DFT results

Task: estimate the HSE06 result for O6PdSrU (space group P-31c).
Answer: calculated band gap 3.1 eV